First-principles data

## β-Si3N4(0001) with 6.0 NH2 and 6.0 NH per nm², band of the bend of CH bonded to two C and Hf (mixed with the C-C stretch of CH bonded to two C and Hf; the 3rd highest in wavenumber of 5 such; 2 modes per cell) at the reacting site after the step N-H* + HfCp(NMe2)3 → N-Hf(C5H5)(NMe2)2* + HNMe2, 1.5 nm² cell
DFT-PBEsol results
remark: not checked against measurements; the product may have lower forms
IR intensity per cell with the field normal to the surface: 12 km/mol

## Ta2 cluster adsorbed on monolayer MoS2, prior to any reaction with the substrate
HSE06+D3(BJ)//r2SCAN+rVV10 results
remark: the same calculation in r2SCAN+rVV10 missed its lab check; a much lower form may have been missed; rests on an intact structure that is metastable against reacting with the surface; the heaped form may be barely stable, or a saddle
energy of the heaped or upright form less the flat-lying form: 1.43 eV

## amorphous In-Zn oxide (In:Zn = 1:5), O atom (bonded to 4 Zn; 3.96 Å from the defect) at an O vacancy holding one H (charge -1; as H on metal; the missing O was bonded to 4 Zn; nearest metals Zn at 1.8 Å, Zn at 1.9 Å, Zn at 2.2 Å, Zn at 2.8 Å and Zn at 3.4 Å)
DFT (r2SCAN) results
remark: such values missed their lab check; a learned potential made the glass; it may ionize in a larger cell; metals trap two of the electrons, and in HSE06 such forms are almost never as stable as charge +1
C_Q(¹⁷O): -2.07 MHz
η (EFG): 0.51

## the aqueous conversion of [RuO(O2)(OH)2(H2O)] (trigonal bipyramidal, triplet, ligand bound by 1 O) to [RuO(HO2)(OH)3] (trigonal bipyramidal, singlet, ligand bound by 1 O, protonated at O), balanced by liquid water; ligand, in any protonation state: peroxide
PBE0-D3(BJ)/SMD//B3LYP-D4 with no outer waters results
remark: not checked against measurements; a ligand is largely a radical, so the oxidation state is only formal
standard Gibbs energy change at 25 °C: 2.7 kJ/mol